C substituting for one Ru atom at a depth of 4.6 Å in Ru(101̄0), C shifts off the site during geometry optimization
functional: rev-vdW-DF2
C height above the topmost atoms of the clean surface: -3.92 Å
off-site displacement of C: 1.58 Å
C–Ru nearest-neighbour distance: 1.98 Å
AIM atomic charge q_C: -0.67 e
max. host atom displacement: 0.10 Å

reactant-side complex along the gas-phase reaction path from MoOF₄ + Si(OH)(NH₂)₃ to MoO(OSi(NH₂)₃)F₃ + HF, singlet; second reactant: a molecular model of a silanol on nitride; surface modeled: silicon nitride
functional: ωB97M-V//ωB97X-D3(BJ)
remark: not checked against measurements
H − H(separated reactants) at 298 K: -102.1 kJ mol⁻¹

gaseous Ru(iPrCp), name: (isopropylcyclopentadienyl)ruthenium
functional: PBE0-D3(BJ)//ωB97X-D3(BJ)
remark: not checked against measurements; a ground state's spin is unsure
EA_adiab: 0.54 eV
first VDE of the corresponding monoanion: 0.51 eV

amorphous Si3N4 with 4.3 NH2 and 4.3 NH per nm², reaction N-H* + Ru(EtCp)2 → N-Ru(EtCp)* + EtCpH (Ru(EtCp)2 = bis(ethylcyclopentadienyl)ruthenium) at a full inhibitor layer of CF3COOH (bound by CF3COOH + NH2* → C2O2F3* + NH3; 3.4 per nm²), less one molecule per cell,, 1.16 nm² cell
functional: rev-vdW-DF2//r2SCAN+rVV10
remark: not checked against measurements; its edge-sharing tetrahedra may be unusually reactive; one patch of a glass that a learned potential made; the slab has a lower form
TS energy relative to separated reactants: 2.22 eV
activation energy E_a referenced to the adsorbed state: 2.96 eV
transition-state destabilization by the inhibitor (positive if raised), inhibited minus uninhibited surface at their respective best sites: 0.59 eV
energy of the adsorbed products relative to the separated reactants: 1.54 eV
net reaction energy with reactants and products at infinite separation: 2.46 eV